First-principles data

Compound & System & Theory & Remark & Result \\
\hline
gas-phase reaction Hf(NMe2)4(AsH3) → Hf(NMe2)4 + AsH3 & - & r2SCAN-D4//PBE0-D3(BJ) & not checked against measurements; a ligand is only loosely held & bond dissociation enthalpy at 298 K 11.1 kJ/mol \\
gas-phase reaction Fe(CO)4(PMe3) → Fe(CO)4 + PMe3 & - & CCSD(T)//PBE0-D3(BJ) & a ground state's spin is unsure; the program warned about an electronic state; a large T1 diagnostic & bond dissociation enthalpy at 298 K 242.4 kJ/mol \\
gas-phase reaction Hf(OiPr)4 → Hf(OiPr)3 + OiPr & - & PBE0-D3(BJ) & not checked against measurements & bond dissociation enthalpy at 298 K 477.4 kJ/mol; reaction entropy at 298 K and 1 bar 201 J/(mol K) \\
the gas-phase reaction Hf(nPr)4 → Hf(nPr)3 + nPr & - & PBE0-D3(BJ) & not checked against measurements & bond dissociation enthalpy at 298 K 308.2 kJ/mol; reaction entropy at 298 K and 1 bar 203 J/(mol K) \\
the gas-phase reaction CdEt2 → CdEt + Et & - & ωB97M(2)//PBE0-D3(BJ) & the same calculation in ωB97M-V missed its lab check & bond dissociation enthalpy at 298 K 233.4 kJ/mol \\
gas-phase reaction GaCl2(OSiH3) → GaCl(OSiH3) + Cl & - & CCSD(T)//PBE0-D3(BJ) & not checked against measurements & bond dissociation enthalpy at 298 K 408.8 kJ/mol \\
the gas-phase reaction La(thd)3 → La(thd)2 + thd & thd: 2,2,6,6-tetramethyl-3,5-heptanedionato & ωB97M-V//PBE0-D3(BJ) & not checked against measurements; the functionals disagree widely & bond dissociation enthalpy at 298 K 522.4 kJ/mol; Gibbs energy of reaction at 298 K and 1 bar 455 kJ/mol; Gibbs energy of reaction at 500 K and 1 bar 405 kJ/mol; Gibbs energy of reaction at 700 K and 1 bar 354 kJ/mol \\
gas-phase reaction GeMeF3 → GeMeF2 + F & - & CCSD(T)//PBE0-D3(BJ) & - & bond dissociation enthalpy at 298 K 546.4 kJ/mol \\
gas-phase reaction NbO(OMe)3 → NbO(OMe)2 + OMe & - & CCSD(T)//PBE0-D3(BJ) & not checked against measurements & bond dissociation enthalpy at 298 K 451.2 kJ/mol \\
gas-phase reaction WCl5(OiPr) → WCl5 + OiPr & - & r2SCAN-D4//PBE0-D3(BJ) & not checked against measurements; spin-orbit coupling is treated only roughly & bond dissociation enthalpy at 298 K 291.8 kJ/mol \\
gas-phase reaction Fe(CO)4(PEt3) → Fe(CO)4 + PEt3 & - & ωB97M(2)//PBE0-D3(BJ) & this method missed its lab check; far from the other functionals; a ground state's spin is unsure & bond dissociation enthalpy at 298 K 336.1 kJ/mol \\
the gas-phase reaction ZrCl3(OPh) → ZrCl3 + OPh & - & PBE0-D3(BJ) & not checked against measurements & bond dissociation enthalpy at 298 K 401.1 kJ/mol; reaction entropy at 298 K and 1 bar 160 J/(mol K) \\
gas-phase reaction Ti(tBu)Cl3 → TiCl3 + tBu & - & ωB97M(2)//PBE0-D3(BJ) & - & bond dissociation enthalpy at 298 K 202.7 kJ/mol \\
gas-phase reaction SbCl3(CO) → SbCl3 + CO & - & CCSD(T)//PBE0-D3(BJ) & not checked against measurements; a ligand is only loosely held & bond dissociation enthalpy at 298 K 6.7 kJ/mol \\
gas-phase reaction Hf(CH2tBu)Cl3 → HfCl3 + CH2tBu & - & PBE0-D3(BJ) & not checked against measurements & bond dissociation enthalpy at 298 K 301.7 kJ/mol; reaction entropy at 298 K and 1 bar 187 J/(mol K) \\
gas-phase reaction InHCl2 → InCl2 + H & - & ωB97M-V//PBE0-D3(BJ) & not checked against measurements & bond dissociation enthalpy at 298 K 287.1 kJ/mol; Gibbs energy of reaction at 298 K and 1 bar 253 kJ/mol; Gibbs energy of reaction at 500 K and 1 bar 230 kJ/mol; Gibbs energy of reaction at 700 K and 1 bar 206 kJ/mol \\
gas-phase reaction Pt(PF3)4 → Pt(PF3)3 + PF3 & - & ωB97M(2)//PBE0-D3(BJ) & not checked against measurements & bond dissociation enthalpy at 298 K 123.7 kJ/mol \\
gas-phase reaction Ir(guan)3 → Ir(guan)2 + guan & guan: N,N'-diisopropyl-2-dimethylamidoguanidinato & r2SCAN-D4//PBE0-D3(BJ) & not checked against measurements & bond dissociation enthalpy at 298 K 257.6 kJ/mol \\
gas-phase reaction Ba(guan)2 → Ba(guan) + guan & guan: N,N'-diisopropyl-2-dimethylamidoguanidinato & ωB97M-V//PBE0-D3(BJ) & not checked against measurements & bond dissociation enthalpy at 298 K 393.6 kJ/mol; Gibbs energy of reaction at 298 K and 1 bar 331 kJ/mol; Gibbs energy of reaction at 500 K and 1 bar 286 kJ/mol; Gibbs energy of reaction at 700 K and 1 bar 241 kJ/mol \\
gas-phase reaction BiH2(NHtBu) → BiH2 + NHtBu & - & PBE0-D3(BJ) & not checked against measurements & bond dissociation enthalpy at 298 K 183.3 kJ/mol; reaction entropy at 298 K and 1 bar 173 J/(mol K) \\
gas-phase reaction WO → W + O & - & ωB97M-V//PBE0-D3(BJ) & not checked against measurements; spin-orbit coupling is treated only roughly; a ground state's spin is unsure & bond dissociation enthalpy at 298 K 690.9 kJ/mol; Gibbs energy of reaction at 298 K and 1 bar 656 kJ/mol; Gibbs energy of reaction at 500 K and 1 bar 632 kJ/mol; Gibbs energy of reaction at 700 K and 1 bar 608 kJ/mol \\
gas-phase reaction AlCl2(NCO) → AlCl2 + NCO & - & ωB97M(2)//PBE0-D3(BJ) & not checked against measurements & bond dissociation enthalpy at 298 K 503.8 kJ/mol \\
gas-phase reaction BH2(OH) → BH2 + OH & - & PBE0-D3(BJ) & not checked against measurements & bond dissociation enthalpy at 298 K 621.0 kJ/mol; reaction entropy at 298 K and 1 bar 147 J/(mol K) \\
the gas-phase reaction Ca(dmamp)2 → Ca(dmamp) + dmamp & dmamp: 1-dimethylamino-2-methyl-2-propoxo & ωB97M(2)//PBE0-D3(BJ) & not checked against measurements & bond dissociation enthalpy at 298 K 453.1 kJ/mol \\
the gas-phase reaction ZrF4(OH2) → ZrF4 + H2O & - & ωB97M(2)//PBE0-D3(BJ) & not checked against measurements & bond dissociation enthalpy at 298 K 68.5 kJ/mol \\
gas-phase reaction GaH2F → GaH2 + F & - & ωB97M(2)//PBE0-D3(BJ) & not checked against measurements & bond dissociation enthalpy at 298 K 554.7 kJ/mol \\
the gas-phase reaction PtBr → Pt + Br & - & ωB97M(2)//PBE0-D3(BJ) & not checked against measurements; spin-orbit coupling is treated only roughly; a ground state's spin is unsure; the program warned about an electronic state & bond dissociation enthalpy at 298 K 260.1 kJ/mol \\
gas-phase reaction Sc(iPr)Cl2 → ScCl2 + iPr & - & ωB97M-V//PBE0-D3(BJ) & not checked against measurements & bond dissociation enthalpy at 298 K 254.7 kJ/mol; Gibbs energy of reaction at 298 K and 1 bar 204 kJ/mol; Gibbs energy of reaction at 500 K and 1 bar 168 kJ/mol; Gibbs energy of reaction at 700 K and 1 bar 132 kJ/mol \\
gas-phase reaction Co(dmap)2 → Co(dmap) + dmap & dmap: 1-dimethylamino-2-propoxo & r2SCAN-D4//PBE0-D3(BJ) & not checked against measurements & bond dissociation enthalpy at 298 K 466.5 kJ/mol \\
the gas-phase reaction Fe(triaz)2 → Fe(triaz) + triaz & triaz: 1,3-diisopropyltriazenido & PBE0-D3(BJ) & not checked against measurements; a ground state's spin is unsure & bond dissociation enthalpy at 298 K 405.7 kJ/mol; reaction entropy at 298 K and 1 bar 188 J/(mol K) \\
gas-phase reaction BCl2(OiPr) → BCl(OiPr) + Cl & - & PBE0-D3(BJ) & not checked against measurements & bond dissociation enthalpy at 298 K 494.2 kJ/mol; reaction entropy at 298 K and 1 bar 142 J/(mol K) \\
gas-phase reaction GaF → Ga + F & - & PBE0-D3(BJ) & not checked against measurements & bond dissociation enthalpy at 298 K 565.5 kJ/mol; reaction entropy at 298 K and 1 bar 100 J/(mol K) \\